[DFT-r2SCAN] monoclinic Ca2Pd6Sb [C2/m], (001)-oriented surface, 12.1 Å thick: average DOS within approximately ±0.2 eV of the Fermi level = 0.422 states/eV per atom
[DFT (LDA)] AsS2, sheet: ionisation energy = 5.70 eV
[r2SCAN+SOC] orthorhombic SrAuP [Immm], (100)-oriented surface, 4.3 Å thick (remark: doubtful: it includes the strain energy of another functional's geometry): surface energy = 0.87 J m⁻²
[PET-MAD-S 1.6 (machine-learned potential)] Cs3H2F [I4/mmm], (100) surface, 10.8 Å film: surface energy = 0.26 J m⁻²